Computed values

## Cl atom loss from gaseous TaClBr₄ to form TaBr₄
PBE0-D3(BJ)//ωB97X-D3(BJ) results
remark: not checked against measurements
bond dissociation energy at 0 K: 3.54 eV